Computed values

the K$_{0.5}$Ag$_{0.5}$Ta$_{0.5}$Nb$_{0.5}$O$_{3}$/Ba$_{0.5}$Pb$_{0.5}$TiO$_{3}$ heterojunction, strained to KTaO$_{3}$ (001) was studied in a dielectric-dependent hybrid + SOC, where its VBM of K$_{0.5}$Ag$_{0.5}$Ta$_{0.5}$Nb$_{0.5}$O$_{3}$ relative to Ba$_{0.5}$Pb$_{0.5}$TiO$_{3}$ equals -0.559 eV, its calculated band gap of K$_{0.5}$Ag$_{0.5}$Ta$_{0.5}$Nb$_{0.5}$O$_{3}$ equals 3.101 eV and its calculated band gap of Ba$_{0.5}$Pb$_{0.5}$TiO$_{3}$ equals 2.585 eV.
Within a dielectric-dependent hybrid + SOC, the β-Al$_{0.5}$In$_{0.25}$Ga$_{1.25}$O$_{3}$/β-Al$_{0.5}$In$_{0.5}$GaO$_{3}$ heterojunction, strained to β-Ga$_{2}$O$_{3}$ (010) (remark: this method failed a lab check: barrier for holes) is found to have a VBM of β-Al$_{0.5}$In$_{0.25}$Ga$_{1.25}$O$_{3}$ relative to β-Al$_{0.5}$In$_{0.5}$GaO$_{3}$ of -0.134 eV.